rVV10 run on Ge₂C₃ (R3m), (0001) biaxial strain, ε = -1% finished: εzz (z normal to the (0001) plane) = 0.227 %
DFT (PBEsol) run on Fe₄GeSi₃ (R3), (0001) biaxial strain, ε = -1% finished: εzz (z normal to the (0001) plane) = 0.646 %
DFT (PBE) run on molybdenum monophosphide (P6̄m2), (0001) biaxial strain, ε = +2% finished: εzz (z normal to the (0001) plane) = -1.188 %
DFT (PBEsol) run on InGaPAs (P3m1), +2.4% biaxial strain in the (0001) plane finished: εzz (z normal to the (0001) plane) = -1.102 %
DFT (PBEsol) run on Fe3Mn6GeSi2 (P-3m1), -2.25% biaxial strain in the (0001) plane finished: εzz (z normal to the (0001) plane) = 1.385 %
PBE+D3(BJ) run on HfZr3Se8 (P-3m1), +0.8% biaxial strain in the (0001) plane finished: εzz (z normal to the (0001) plane) = -0.318 %
r2SCAN meta-GGA run on W₃Ti₃Nb₂N₈ (P3m1), (0001) biaxial strain, ε = +3% finished: εzz (z normal to the (0001) plane) = -1.136 %
DFT (PBEsol) run on Sn₂ZrAg₂Sr (R3m), (0001) biaxial strain, ε = +1.6% finished: εzz (z normal to the (0001) plane) = -1.730 %
DFT (PBEsol) run on Li2NbBiO6 (R3), +1% biaxial strain in the (0001) plane finished: εzz (z normal to the (0001) plane) = 0.027 %
PBE+D3(BJ) run on MoW₃Se₈ (P6̄m2), (0001) biaxial strain, ε = -0.5% finished: εzz (z normal to the (0001) plane) = 0.202 %
PBE+D3(BJ) run on Pt₂SnS₆ (P3̄1m), (0001) biaxial strain, ε = +1% finished: εzz (z normal to the (0001) plane) = -1.405 %
DFT (PBEsol) run on ZnCdSe₂ (R3m), (0001) biaxial strain, ε = +2% finished: εzz (z normal to the (0001) plane) = -1.484 %